First-principles data

formula & symmetry & system & theory & remark & result \\
\hline
short-circuited Pt(111)/wurtzite Al₀.₆₇Sc₀.₃₃N(0001)/Pt(111) capacitor & - & 8 cation planes thick, ordered alloy with zigzag chains of the rarer cation, fcc Pt strained to fit the film, abrupt single-domain model, with Si in place of all the outermost cations at its top interface, polarized toward the top interface & RPBE on r2SCAN+rVV10 geometries & the same calculation in HSE06 missed its lab check; an electrode reconstructed & n-type Schottky barrier with polarisation pointing away from the interface 1.51 eV; electron injection barrier at the electrode to which the polarization points 2.19 eV; φ_Bp at the interface where P points from the electrode into the film 1.38 eV; φ_Bp at the interface where P points from the film into the electrode 0.70 eV \\
SiF4 adsorbed on Si(100)-(2×1), with one Cl on each dimer atom & - & coverage 0.85 per nm², intact & ωB97M-V//r2SCAN+rVV10 & not checked against measurements & E_ad (negative values indicate attraction to the surface) -0.17 eV \\
SiC & F-43m & in tension along [100], other stresses relaxed & r2SCAN & - & relative change in volume ΔV/V_0 under 1% tensile strain 0.5 %; relative change in volume ΔV/V_0 under 2.5% tensile strain 1.3 %; relative change in volume ΔV/V_0 under 5% tensile strain 2.8 %; relative change in volume ΔV/V_0 under 7.5% tensile strain 4.4 %; relative change in volume ΔV/V_0 under 10% tensile strain 6.2 %; relative change in volume ΔV/V_0 under 12.5% tensile strain 8.1 % \\
YAG (Y3Al5O12) & Ia-3d & B on Y's site & r2SCAN & - & Bader charge of the B atom in charge state 0 2.43 e; Bader charge of the B atom in charge state -1 1.69 e; Bader charge of the B atom in charge state -2 1.09 e \\
the reaction tmeda* → CH3N(CH3)CH2CHN(CH3)CH3* + H* on Ni/Si-terminated NiSi(010) (axes b < a < c) & - & tmeda: tetramethylethylenediamine & harmonic transition-state theory on RPBE//rev-vdW-DF2 & the reactant is unbound in this method, so this means little & log10 of the forward rate coefficient in s⁻¹ at 200 °C 6.1; log10 of the forward rate coefficient in s⁻¹ at 300 °C 7.5; log10 of the forward rate coefficient in s⁻¹ at 400 °C 8.5 \\
Ta & Im3̄m & unsupported Ø 0.65 nm nanowire with [100] axial orientation, made, 6 atoms per repeat & r2SCAN & not checked against measurements & excess energy with respect to bulk at 0 K 1.854 eV atom⁻¹; excess energy per unit nominal surface area at 0 K 2.65 J m⁻² \\
hydroxylated α-Al2O3(0001), with 15.3 bridging OH per nm² & - & band of the umbrella of CH3 bonded to Si (2 modes per cell) at the reacting site after the step O-H* + SiMe2(NMe2)2 → O-SiMe2(NMe2)* + HNMe2, 1.4 nm² cell & r2SCAN+rVV10 & such values missed their lab check in r2SCAN+rVV10; the product may have lower forms & intensity-weighted average harmonic wavenumber 1247 1/cm; harmonic frequency with H replaced by D 995 1/cm \\
Sn-substituted Hf₀.₅Zr₀.₅O₂ (monoclinic, P21/c) with a Sn cation fraction of 6.25% & - & stress-free, one quasi-random Hf15Zr15Sn2O64 cell & r2SCAN+rVV10 & - & calculated density 7.948 g/cm^3; effective IR-active phonon frequency 347 1/cm \\
the gas-phase dissociative ionization e⁻ + MoO3 → MoO2⁺ + O + 2 e⁻ & - & - & r2SCAN-D4//ωB97X-D3(BJ) & not checked against measurements & thermodynamic threshold (T = 0 K) 14.72 eV \\
(0001)-oriented Ru surface carrying 25% of a monolayer of O in hcp hollows with 2×2 ordering & - & reaction Pt(MeCp)Me3 → C9H15Pt* + H* (dissociative adsorption), 1.01 nm² cell & rev-vdW-DF2//r2SCAN+rVV10 & r2SCAN+rVV10 missed its lab check on barriers & activation energy from the adsorbed state 0.97 eV; E_TS − E(separated reactants) -0.04 eV; reverse reaction barrier 0.17 eV; E_a,overall (largest energy increase from any state to a later one) 0.97 eV \\
ZnInGaO₄ & R3m & Hf_In center, ordered model, charge +1, no free-carrier scattering, 1e20 defects/cm³ & HSE06 (partly with r2SCAN force constants) + T-matrix and Boltzmann transport & the same calculation in r2SCAN missed its lab check on dopants that give free carriers; the defect's scattering is probably a little low; the real, disordered material conducts heat much less well & average inverse relaxation time for phonon-defect scattering at 0.5 THz 0.0077 ns⁻¹; average inverse relaxation time for phonon-defect scattering at 1 THz 0.15 ns⁻¹; average inverse relaxation time for phonon-defect scattering at 1.5 THz 28 ns⁻¹; average inverse relaxation time for phonon-defect scattering at 2 THz 2.4 ns⁻¹; average inverse relaxation time for phonon-defect scattering at 3 THz 49 ns⁻¹; average inverse relaxation time for phonon-defect scattering at 4 THz 52 ns⁻¹ \\
elementary step CH₂NH₂* + * → CH₂* + NH₂* on Si-terminated NbSi₂(101̄2) & - & - & harmonic transition-state theory on r2SCAN+rVV10//rev-vdW-DF2 & the same calculation in rev-vdW-DF2 missed its lab check on barriers & log10 of the forward rate coefficient in s⁻¹ at 200 °C 0.6; log10 of the forward rate coefficient in s⁻¹ at 300 °C 2.9; log10 of the forward rate coefficient in s⁻¹ at 400 °C 4.6; log10 of the reverse rate constant in s⁻¹ at 300 °C, per site at unit coverages -7.7 \\
the gas-phase dissociative ionization e⁻ + Nb(O)H → NbO + H⁺ + 2 e⁻ & - & - & B2GP-PLYP-D3(BJ)//ωB97X-D3(BJ) & not checked against measurements & thermodynamic threshold (T = 0 K) 16.23 eV \\
V_O defect in the interface region of SiO₂ on Si(001) & - & 0.0 Å into the Si from interface 1, total charge 0, reaction: Si-Si + H2 → Si-H + H-Si & HISS & one path at one site in one model; the reactants have a lower arrangement; not checked against measurements & E_IS − E(site⁰) − E(H₂, gas) 0.89 eV \\
gas-phase dissociative electron attachment e⁻ + 1,3-C4H6 → CH2CHCHCH⁻ + H & - & parent molecule: 1,3-butadiene & B2GP-PLYP-D3(BJ)//ωB97X-D3(BJ) & not checked against measurements & thermodynamic threshold (T = 0 K) 3.66 eV \\
a free-standing (001) film of 12 cation layers cut from polar orthorhombic (Pca21) ZrO2 & - & polar axis c, 1×2 cell, with 1 × (O²⁻ added on the positive face and O²⁻ taken off on the negative face) per 53 Å² cell & r2SCAN+rVV10 & not checked against measurements & mean Bader charge of the cations in cation layer 7 from the face the polarization points toward 2.68 e; mean Bader charge of the cations in cation layer 8 from the face the polarization points toward 2.68 e; mean Bader charge of the cations in cation layer 9 from the face the polarization points toward 2.68 e; mean Bader charge of the cations in cation layer 10 from the face the polarization points toward 2.68 e; mean Bader charge of the cations in cation layer 11 from the face the polarization points toward 2.67 e; mean Bader charge of the cations in cation layer 12 from the face the polarization points toward 2.59 e \\